{"formula": "ScTiPtGa", "sg": "P4mm", "xc": "HSE12", "remark": "without LO-TO splitting", "highest zone-center phonon frequency [cm⁻¹]": 272}
{"formula": "CaRbSbI6", "sg": "P312", "case": "biaxially strained by +1.5% in the (0001) plane, cell otherwise fixed", "xc": "PET-OMAD-S (machine-learned potential)", "remark": "without LO-TO splitting", "highest zone-center phonon frequency [cm⁻¹]": 177}
{"formula": "Mo2HfWS8", "sg": "P-6m2", "xc": "rVV10", "remark": "without LO-TO splitting", "highest zone-center phonon frequency [cm⁻¹]": 427}
{"formula": "In3Zn3Co3Zr2Hf", "sg": "Imm2", "xc": "DFT-r2SCAN", "remark": "without LO-TO splitting", "highest zone-center phonon frequency [cm⁻¹]": 232}